N_S in free-standing monolayer 2H-MoS₂ under 2% biaxial tensile strain by HSE06 (remark: a lower bound, as the guest's own compounds aren't counted; not checked against measurements) => energy of formation when neutral, molybdenum-rich, taking nitrogen from N₂ gas 0.97 eV, energy of formation when neutral, sulfur-rich, taking nitrogen from N₂ gas 2.41 eV